clean Ru(0001), reaction [C2H2N3]H* + Ru(EtCp)2 → [C2H2N3]Ru(EtCp)* + EtCpH (Ru(EtCp)2 = bis(ethylcyclopentadienyl)ruthenium) at a full inhibitor layer of 1,2,4-triazole (bound by triazole → C2H3N3*; 3.8 per nm²), 1.57 nm² supercell, gas pressure 10 Pa by transition-state theory on optB88-vdW//r²SCAN+rVV10 (remark: not checked against measurements; the product can fall back, so it assumes a further step that takes 1 s; with estimated vibrations) → log10(r<sub>net</sub> / s⁻¹) per site at 250 °C, competing reactions neglected -20.9, log10(r<sub>net</sub> / s⁻¹) per site at 350 °C, competing reactions neglected -16.9
clean W(110), reaction MoO2(acac)2 → MoO(acac)2* + O* (MoO2(acac)2 = bis(acetylacetonato)dioxomolybdenum) at a full inhibitor layer of acetic acid (bound by AcOH → C2H3O2* + ½ H2; 7.4 per nm²), less one molecule per cell,, lateral cell area: 1.48 nm² by optB88-vdW//r²SCAN+rVV10 (remark: not checked against measurements; from a constrained structure, not a true saddle; its electronic state is in doubt; the inhibitors move aside, over an unknown barrier) → TS energy relative to separated reactants 0.70 eV, surface reaction barrier starting from the adsorbed state 1.65 eV, E<sub>TS</sub>(inhibited) − E<sub>TS</sub>(uninhibited), each at its best site 6.16 eV
amorphous SiO<sub>2</sub> with 4.1 OH/nm², reaction O-[C3H9Si]* + Ru(EtCp)(NC4H4) → O-Ru(NC4H4)* + [C3H9Si]EtCp (Ru(EtCp)(NC4H4) = (ethylcyclopentadienyl)(pyrrolyl)ruthenium) at a full inhibitor layer of (dimethylamino)trimethylsilane (bound by SiMe3(NMe2) + H* → SiC3H9* + C2H7N; 2.8 per nm²), less one molecule per cell,, 1.45 nm² supercell, gas pressure 10 Pa by transition-state theory on optB88-vdW//r²SCAN+rVV10 (remark: not checked against measurements; a higher saddle may lie on the way; from a constrained structure, not a true saddle; one patch of a glass that a learned potential made; the slab has a lower form; with estimated vibrations) → log10 of the first-order rate constant for reaction of the adsorbed species, in s⁻¹, at 250 °C -25.5
a-HfO<sub>2</sub> (6.7 OH/nm²) bearing O-Ru(C<sub>6</sub>H<sub>6</sub>)(chd·H)* formed by O-H* + Ru(C<sub>6</sub>H<sub>6</sub>)(chd) → O-Ru(C<sub>6</sub>H<sub>6</sub>)(chd·H)*, reaction Ru(C6H6)(chd·H)* + H2 → RuH(C6H6)(chd·H)* + H* (with that H on an atom that held the fragment), lateral cell area: 1.19 nm² by ωB97M-V//r²SCAN+rVV10 (remark: not checked against measurements; one patch of a glass that a learned potential made) → reaction energy from the separated reactants to the adsorbed products 0.52 eV
bare (100) face of TiN, bis(ethylcyclopentadienyl)ruthenium adsorbed on a full inhibitor layer of p-toluidine (bound by toluidine → C7H8N* + ½ H2; 5.6 per nm²), less one molecule per cell,, lateral cell area: 1.78 nm² by transition-state theory on optB88-vdW//r²SCAN+rVV10 (remark: not checked against measurements; with estimated vibrations) → Arrhenius activation energy of molecular desorption at 250 °C 0.83 eV, log10 of the rate coefficient for molecular desorption in s⁻¹ at 150 °C 8.3, log10 of the rate coefficient for molecular desorption in s⁻¹ at 250 °C 10.2, log10 of the rate coefficient for molecular desorption in s⁻¹ at 350 °C 11.5
Mo native oxide, modeled as a-MoO<sub>3</sub> with 4.1 OH/nm², reaction C6H11O* + H2 → C6H12O + H* at a full inhibitor layer of 3-hexyne (bound by hexyne + H* → C6H11*; 2.7 per nm²), lateral cell area: 1.46 nm² by HSE06-D3(BJ)//r²SCAN+rVV10 (remark: r2SCAN+rVV10 missed its lab check on layers' densities and losses; one patch of a glass that a learned potential made) → surface reaction barrier starting from the adsorbed state 2.50 eV, TS energy relative to separated reactants 2.38 eV, reaction energy from the separated reactants to the adsorbed products 0.93 eV, reaction energy between isolated reactants and isolated products 1.54 eV, by-product desorption energy 0.61 eV
clean Mo(110), reaction MoF6 → MoF5* + F* at a full inhibitor layer of butanethiol (bound by BuSH → C4H9S* + ½ H2; 5.9 per nm²), lateral cell area: 1.54 nm² by r²SCAN+rVV10 (remark: not checked against measurements; the inhibitors move aside, over an unknown barrier; the top may be a constrained point on the way into the layer) → TS energy relative to separated reactants -0.17 eV, E<sub>TS</sub>(inhibited) − E<sub>TS</sub>(uninhibited), each at its best site 3.21 eV
clean Cu(111), reaction Ru(PhEt)(Et-chd) → Ru(Et-chd)* + PhEt* (Ru(PhEt)(Et-chd) = (1-ethyl-1,4-cyclohexadiene)(ethylbenzene)ruthenium) at a full inhibitor layer of butanethiol (bound by BuSH → C4H9S* + ½ H2; 6.1 per nm²), less one molecule per cell,, 1.48 nm² supercell, gas pressure 10 Pa by transition-state theory on rev-vdW-DF2//r²SCAN+rVV10 (remark: not checked against measurements; a surface atom is drawn up, over an unknown barrier; from a constrained structure, not a true saddle; the inhibitors move aside, over an unknown barrier; with estimated vibrations) → log10 of the first-order rate constant for reaction of the adsorbed species, in s⁻¹, at 250 °C -17.7
amorphous WO<sub>3</sub> surface bearing 4.1 OH groups per square nanometer, a model of the native oxide on W metal, reaction C5H13O2Si* + H2O → C5H14O3Si + H* at a full inhibitor layer of trimethoxy(propyl)silane (bound by Si(nPr)(OMe)3 + H* → SiC5H13O2* + CH4O; 2.0 per nm²), lateral cell area: 1.46 nm² by ωB97M-V//r²SCAN+rVV10 (remark: r2SCAN+rVV10 missed its lab check on layers' densities and losses; one patch of a glass that a learned potential made) → surface reaction barrier starting from the adsorbed state 0.97 eV, TS energy relative to separated reactants 0.65 eV, reaction energy from the separated reactants to the adsorbed products -0.14 eV, reaction energy between isolated reactants and isolated products 1.08 eV, by-product desorption energy 1.21 eV
adsorbate-free (111) surface of CoSi<sub>2</sub> whose outermost trilayer is Si-Co-Si, tricarbonyl(trimethylenemethane)ruthenium adsorbed, lateral cell area: 1.10 nm² by optB88-vdW//r²SCAN+rVV10 (remark: not checked against measurements; a lower, reacted state exists; includes a rearrangement of the surface; the adsorbed molecule has a nearly broken bond) → adsorption energy for molecular (undissociated) adsorption, negative if favourable -2.35 eV
amorphous Ta<sub>2</sub>O<sub>5</sub> surface with an OH density of 4.7 nm⁻² and chemisorbed O-Ru(EtCp)* formed when Ru(EtCp)(NC4H4) reacts at O-H* and releases pyrrole, reaction Ru(EtCp)* + H2 → RuH* + EtCpH, 1.27 nm² supercell, gas pressure 10 Pa by transition-state theory on optB88-vdW//r²SCAN+rVV10 (remark: not checked against measurements; a lower path may exist; one patch of a glass that a learned potential made; the product can fall back, so it assumes a further step that takes 1 s; the slab has a lower form) → log10(r<sub>net</sub> / s⁻¹) per site at 150 °C, competing reactions neglected -11.9, log10(r<sub>net</sub> / s⁻¹) per site at 250 °C, competing reactions neglected -11.6, log10(r<sub>net</sub> / s⁻¹) per site at 350 °C, competing reactions neglected -9.5, log10(r<sub>net</sub> / s⁻¹) per site at 450 °C, competing reactions neglected -7.1
rutile SnO<sub>2</sub>(110) terminated by 4.7 terminal and 4.7 bridging OH groups per nm², reaction O-[C3H9Si]* + Hf(NMe2)4 → O-Hf(NMe2)3* + [C3H9Si]NMe2 (Hf(NMe2)4 = tetrakis(dimethylamido)hafnium) at a full inhibitor layer of (dimethylamino)trimethylsilane (bound by SiMe3(NMe2) + H* → SiC3H9* + C2H7N; 2.3 per nm²), less one molecule per cell,, 1.29 nm² supercell, gas pressure 10 Pa by transition-state theory on r²SCAN+rVV10 (remark: not checked against measurements; from a constrained structure, not a true saddle; other bonds change too; sensitive to the slab's thickness; with estimated vibrations) → log10(ν / s⁻¹) of the reaction out of the adsorbed state at 250 °C 9.9, log10 of the first-order rate constant for reaction of the adsorbed species, in s⁻¹, at 250 °C -18.2